{"formula": "Br2ICl", "sg": "C2/m, No. 12", "xc": "vdW-DF", "atomic volume [A^3/atom]": 38.3}
{"formula": "Sc2In3Ga3N8", "sg": "P3m1", "case": "neutral Sc-on-In antisite (site 3 of 3), 48-atom cell", "xc": "HSE06", "computed width of the largest electronic gap close to E_F [eV]": 1.846, "computed E_LUMO − E_HOMO [eV]": 1.846}
{"formula": "RhLaPF", "sg": "P4/nmm, No. 129", "case": "neutral La_Rh center, vs. pure elements, 32 atoms/cell", "xc": "r²SCAN", "remark": "doubtful: the cell, or its vacuum, may be too small for this result", "ΔE_f [eV]": 3.06}
{"formula": "Ba2CaCu2ZnO6", "sg": "P4/mmm", "case": "(101) surface, 3.7 Å film", "xc": "HSE06", "remark": "doubtful: it includes the strain energy of another functional's geometry", "surface formation energy [J/m²]": 0.62}
{"formula": "NiPt2Y3", "sg": "P21/m, No. 11", "xc": "r²SCAN", "mean density of states in a window of roughly ±0.4 eV centred on E_F [states/eV per atom]": 0.616}
{"formula": "TaTi4N4", "sg": "I4/m, No. 87", "xc": "MACE-MPA-0 (machine-learned potential)", "heat of formation [eV atom⁻¹]": -1.57}
{"formula": "TaNO", "sg": "C2/m", "case": "(001) surface, 6.4 Å film", "xc": "optB88-vdW", "IP [eV]": 6.10}
{"formula": "Cu3Pd3Pt (10-11) surface", "sg": "R-3, No. 148", "case": "11.0 Å thick layer", "xc": "r²SCAN", "work function [eV]": 4.89}
{"formula": "Ba2DySbS6", "sg": "Fm-3m", "xc": "MACE-MPA-0 (machine-learned potential)", "Poisson's ratio (Hill)": 0.301, "longitudinal sound speed in the polycrystalline material [km/s]": 4.739, "shear sound speed (polycrystalline) [km/s]": 2.528, "θ_D from the mean sound velocity [K]": 280.9}
{"formula": "CuSbSnS4", "sg": "Imma, No. 74", "case": "Ti_Sn center, 1 out of 4", "xc": "r2SCAN-L", "mean density of states in a window of roughly ±0.4 eV centred on E_F [states/eV per atom]": 0.250}
{"formula": "InNi2CoSb", "sg": "P-6m2, No. 187", "case": "neutral v_Sb center, vs. pure elements, 30 atoms/cell", "xc": "HSE06", "remark": "doubtful: it includes the strain energy of another functional's geometry", "ΔE_f [eV]": -2.48}
{"formula": "Cu2InAlTe4", "sg": "I-42m", "xc": "PET-OMAD-S (machine-learned potential)", "heat of formation [eV atom⁻¹]": -0.24}
{"formula": "SrBa2O3", "sg": "Fddd, No. 70", "xc": "MACE-MPA-0 (machine-learned potential)", "Hill shear modulus [GPa]": 39.67, "polycrystalline Young's modulus (Hill) [GPa]": 99.72, "Poisson's ratio (Hill)": 0.257}
{"formula": "CuBa2LiP2 (11-20) surface", "sg": "P-6m2, No. 187", "case": "4.3 Å thick layer", "xc": "WC", "IP [eV]": 1.77}
{"formula": "WSe2", "sg": "P-6m2", "xc": "r2SCAN+rVV10", "cell length a [Å]": 3.302, "c [Å]": 26.50}
{"formula": "ordered In0.75Ga0.25Se0.5S0.5", "sg": "Pm, No. 6", "xc": "rVV10", "computed E_LUMO − E_HOMO [eV]": 0.153}
{"formula": "trigonal ZrLi2F6 (11-20) surface", "case": "10.0 Å thick layer", "xc": "PBEsol", "electron affinity [eV]": 2.30}
{"formula": "Cu2BeSiSe4", "sg": "I-42m, No. 121", "case": "As_Se center, 1 out of 16", "xc": "PBEsol", "computed width of the largest electronic gap close to E_F [eV]": 0.343, "computed E_LUMO − E_HOMO [eV]": 0.000}
{"formula": "Ti5P3", "sg": "P63/mcm, No. 193", "case": "neutral v_P center, 32 atoms/cell", "xc": "PBEsol", "mean density of states in a window of roughly ±0.4 eV centred on E_F [states/eV per atom]": 0.869}
{"formula": "Pd3Co4", "sg": "Immm, No. 71", "xc": "r²SCAN", "mean density of states in a window of roughly ±0.2 eV centred on E_F [states/eV per atom]": 0.760, "near-E_F spin polarization [%]": -65.08, "largest local magnetic moment (spin contribution) [Bohr magnetons]": 2.038}
{"formula": "Ag3Pt2Sc3 (10-10) surface", "sg": "P-62m, No. 189", "case": "6.3 Å thick layer", "xc": "rev-vdW-DF2", "remark": "doubtful", "mean density of states in a window of roughly ±0.2 eV centred on E_F [states/eV per atom]": 0.804}
{"formula": "Ga3NiBa", "sg": "I4mm, No. 107", "xc": "SevenNet-l3i5 (machine-learned potential)", "lowest optical phonon frequency at Γ (imaginary shown as negative) [1/cm]": 78.81}
{"formula": "NiCo3Ti2", "sg": "R-3m, No. 166", "case": "Ta_Ti center, 1 out of 8", "xc": "r2SCAN+rVV10", "near-E_F spin polarization [%]": -24.54, "net μ_spin per cell [Bohr magnetons]": 11.44, "largest local magnetic moment (spin contribution) [Bohr magnetons]": 1.570}
{"formula": "Bi3AsSe3O4", "sg": "Amm2", "xc": "PBEsol", "remark": "doubtful", "conduction-band effective mass [m_e]": 0.41}
{"formula": "ordered ZnSnP0.5As1.5", "sg": "C2, No. 5", "xc": "LDA", "computed width of the largest electronic gap close to E_F [eV]": 0.260, "computed E_LUMO − E_HOMO [eV]": 0.260}
{"formula": "Co2CaP2 (100) surface", "sg": "I4/mmm, No. 139", "case": "3.8 Å thick layer", "xc": "PET-OMat-S (machine-learned potential)", "surface formation energy [J/m²]": 1.27}
{"formula": "Mn2TmGe2", "sg": "I4/mmm, No. 139", "xc": "LDA+U", "total magnetic moment per atom [μ_B/atom]": 0.95}
{"formula": "AlPdZr2 (110) surface", "sg": "P4/mmm, No. 123", "case": "10.6 Å thick layer", "xc": "HSE12s", "remark": "doubtful: it includes the strain energy of another functional's geometry", "surface formation energy [J/m²]": 1.62}
{"formula": "Sn2Mg2Sr (100) surface", "sg": "P4/nmm, No. 129", "case": "9.5 Å thick layer", "xc": "HISS+SOC", "remark": "doubtful: it includes the strain energy of another functional's geometry", "surface formation energy [J/m²]": 0.61}
{"formula": "ordered GaP0.2As0.8", "sg": "Imm2, No. 44", "xc": "SevenNet-0 (machine-learned potential)", "heat of formation [eV atom⁻¹]": -0.36}
{"formula": "Au6In5Bi", "sg": "R32", "xc": "r²SCAN", "mean density of states in a window of roughly ±0.4 eV centred on E_F [states/eV per atom]": 0.348}
{"formula": "SnRh2Cr", "sg": "I4/mmm, No. 139", "case": "neutral Rh_Sn center, 32 atoms/cell", "xc": "r²SCAN", "average outward relaxation of the first-neighbor shell around the defect [Å]": -0.061, "maximum host-atom displacement [Å]": 0.171}